r2SCAN+rVV10 run on a free-standing (111) film of 5 cation layers cut from monoclinic (P21/c) HfO2, with 4 × (O added as a peroxide) on each face per 49 Å² cell (remark: not checked against measurements) finished: average bond length in cation layer 1 from the surface (averaged over both surfaces) = 2.135 angstrom, average bond length in cation layer 2 from the surface (averaged over both surfaces) = 2.120 angstrom, average bond length in cation layer 3 from the surface (averaged over both surfaces) = 2.123 angstrom
r2SCAN+rVV10 run on a free-standing (010) film of 2 cation layers cut from polar orthorhombic (Pca21) Hf0.5Zr0.5O2, polar axis c, Hf and Zr in alternate planes, with 2 H2O taken up on each face per 27 Å² cell (remark: not checked against measurements) finished: average bond length in cation layer 1 from the surface (averaged over both surfaces) = 2.130 angstrom
r2SCAN+rVV10 run on vacuum-separated ZrO2 (010) slab containing 6 cation planes and constructed from the antipolar orthorhombic structure (space group Pbca), Miller indices referred to a 10.1 × 5.3 × 5.1 Å cell, under -3% biaxial strain, clean surfaces (remark: not checked against measurements) finished: average bond length in cation layer 1 from the surface (averaged over both surfaces) = 2.042 angstrom, average bond length in cation layer 2 from the surface (averaged over both surfaces) = 2.118 angstrom, average bond length in cation layer 3 from the surface (averaged over both surfaces) = 2.132 angstrom